Computed values

bare In0.5Ga0.5As(110), surface Ga atom (bonded to 3 As, and to O of the adsorbate; 0.6 Å below the adsorbate-free surface's top heavy atom) beside intact adsorbed H2O, coverage 0.69 per nm² by r2SCAN on r2SCAN+rVV10 geometries (remark: the alloy is an ordered stand-in) → Bader charge on Ga in the ground state 0.83 e, Ga Bader charge (core-hole state, incl. hole charge) 0.78 e
gallium arsenide (GaAs), Ga-on-As antisite defect next to an O-on-As substitution (Ga_As–O_As), in the q = +1 charge state by r2SCAN (remark: the ground state's spin is unsure) → net Bader charge of one gallium atom located 1.1 Å from the centre of the defect 0.68 e, net Bader charge of one gallium atom located 1.9 Å from the centre of the defect 0.00 e, net Bader charge of one gallium atom located 2.7 Å from the centre of the defect 0.91 e, net Bader charge of one arsenic atom located 3.2 Å from the centre of the defect -0.63 e, As Bader charge (mean of 2 atoms, 3.3 Å from defect centre) -0.67 e, net Bader charge of one gallium atom located 3.4 Å from the centre of the defect 0.49 e
beta-Ga2O3 (space group C2/m, monoclinic), Al-on-Ga substitution next to a Ti-on-Ga substitution (Al_Ga–Ti_Ga), charge state +1, at the Ga site coordinated by 6 O at 1.94–2.07 Å by r2SCAN → net Bader charge of one gallium atom located 4.5 Å from the centre of the defect 2.00 e, net Bader charge of one gallium atom located 4.6 Å from the centre of the defect 2.00 e
SiO2(101) (α-cristobalite, single SiOH: 4.9 nm⁻²), Ga atom (bonded to 3 C, and to O of the surface) of intact adsorbed Ga(tBu)3, surface coverage 0.61 nm⁻² by r2SCAN on r2SCAN+rVV10 geometries → Bader charge on Ga in the ground state 1.25 e, Ga Bader charge (core-hole state, incl. hole charge) 1.46 e, number of electrons gained by the adsorbate on core-hole formation from Bader analysis, which overestimates the charge transfer 0.09
gallium nitride (GaN), In-on-Ga substitution next to the Li interstitial (In_Ga–Li_i), in the q = +1 charge state by r2SCAN → Ga Bader charge (mean of 3 atoms, 3.8 Å from defect centre) 1.57 e, net Bader charge of one nitrogen atom located 4.4 Å from the centre of the defect -1.62 e
gallium phosphide (GaP), Mg-on-Ga substitution next to a S-on-P substitution (Mg_Ga–S_P), in the q = 0 charge state by r2SCAN → Ga Bader charge (mean of 3 atoms, 3.0 Å from defect centre) 0.86 e, P Bader charge (mean of 3 atoms, 3.1 Å from defect centre) -1.05 e, P Bader charge (mean of 5 atoms, 4.0 Å from defect centre) -0.80 e, P Bader charge (mean of 3 atoms, 4.8 Å from defect centre) -0.80 e, Ga Bader charge (mean of 2 atoms, 5.0 Å from defect centre) 0.80 e
Ta-site Ga in amorphous Ta75Si25, averaged over sites by r2SCAN (remark: a learned potential made the glass) → electrons lost by Ga according to Bader charge analysis -0.44 e, Ga Bader volume 15.6 Å^3, m_Ga 0 Bohr magnetons, separation of the gallium atom from its closest neighbor 2.50 Å
α-Al2O3 (space group R-3c), Ga on Al's site next to Ge on Al's site, charge -1, atom: Ga with 6 O at 1.95 to 2.00 Å, part of the defect by r2SCAN → ground-state Bader charge of Ga 1.99 e
am-InGaZnO4 with a surface OH concentration of 6.9 per nm², surface Ga atom (bonded to 4 O, and to O of the adsorbate; 2.3 Å below the adsorbate-free surface's top heavy atom) beside the adsorbed product of the step O-GaEt2* + H2O → O-GaEt(OH)* + C2H6 (earlier: GaEt3 binds at O-H and loses Et as C2H6), surface coverage 0.86 nm⁻² by r2SCAN on r2SCAN+rVV10 geometries (remark: one small patch, and a learned potential made the glass; the surface is metastable, as it has a lower form; the product may have lower forms) → Bader charge on Ga in the ground state 1.94 e, Ga Bader charge (core-hole state, incl. hole charge) 2.32 e
Ga_i in amorphous Ga2O3, total cell charge +1, mean over cells of the lowest-energy site by r2SCAN (remark: a learned potential made the glass; charge or spin leaves the guest in some cells) → electrons lost by Ga according to Bader charge analysis 1.49 e, total spin magnetic moment 0.0 Bohr magnetons
orthorhombic molybdenum nitride (MoN) (space group Pnma, orthorhombic), Ga_i migration, axes b < c < a by r2SCAN → Bader charge of Ga in the lowest-energy configuration -0.33 e, magnetic moment of Ga in the lowest-energy state 0 Bohr magnetons, ground-state relaxation volume 21.0 Å^3, shortest Ga-Mo distance in the lowest-energy state 2.36 Å, shortest Ga-N distance in the lowest-energy state 2.60 Å
4H-SiC, Ga-on-Si substitution next to a P-on-C substitution (Ga_Si–P_C), 4H polytype, charge 0, on the C site with 4 Si at 1.89 Å and the Si site with 4 C at 1.89 to 1.90 Å, atom: Ga with 3 C at 1.96 to 1.97 Å and 1 P at 2.20 Å, part of the defect by r2SCAN → ground-state Bader charge of Ga 1.15 e